DFT results

[r2SCAN] glassy Zn–Sn–O (33.9 at.% Zn, 10.7 at.% Sn and 55.4 at.% O) (remark: a learned potential made the glass): static dielectric constant = 14.3
[r2SCAN] glassy Sn–Zn–W–O (23.8 at.% Sn, 9.3 at.% Zn, 2.5 at.% W and 64.4 at.% O) (remark: a learned potential made the glass): static dielectric constant = 13.6